Simulation summary

Within GGA-PBEsol, the (10-10) surface plane of ordered Sn0.25Ge0.75 (P-3m1) (H-terminated 10.8 Å slab) is found to have a calculated minimum direct energy gap of 0.241 eV.
MoSSe (P63mc) was studied in HSE06@PBE, where its calculated minimum direct energy gap equals 2.213 eV.
Within HSE, a 2D form of GeSSe (P3m1) (thickness of 2 layers) is found to have a calculated minimum direct energy gap of 1.201 eV.
The (11-20) surface plane of Si3CGe2 (P3m1) (3.6 Å thick layer) was studied in GGA-PBEsol, where its calculated minimum direct energy gap equals 0.706 eV.
Within HSE06@PBE, a thin (10-10)-oriented layer of GaN (gallium nitride) (thickness ~14 Å, In replacing the outermost Ga atoms) is found to have a calculated minimum direct energy gap of 1.580 eV.
Within rVV10, the (11-20) surface plane of ordered Sn0.25Si0.75 (R3m) (H-terminated 6.1 Å slab) is found to have a calculated minimum direct energy gap of 1.486 eV.
Te2GeO6 (P21/c) was studied in r²SCAN, where its calculated minimum direct energy gap equals 4.373 eV.
Within HSE06@PBE, the (10-10) surface plane of hexagonal GaInO3 (P63/mmc) (5.8 Å thick layer) is found to have a calculated minimum direct energy gap of 2.874 eV. Measurements on bulk GaInO3 (β-Ga2O3 type, C2/m) find a band gap of 3.3 eV (approximate).
Within HSE06+D3(BJ), the (110) surface of zinc-blende SnC (F-43m) (5.3 Å film, hydrogen-capped) is found to have a calculated minimum direct energy gap of 3.362 eV.
Within PBE0@PBE, a 2D form of SnPS3 (R-3) (thickness of 2 layers) is found to have a calculated minimum direct energy gap of 3.170 eV.
Within optB88-vdW, InY4N5 (Immm) is found to have a calculated minimum direct energy gap of 0.905 eV.
The (0 0 1) surface plane of SnPtSe (P213) (12.7 Å thick layer) was studied in GGA-PBE, where its calculated minimum direct energy gap equals 0.513 eV.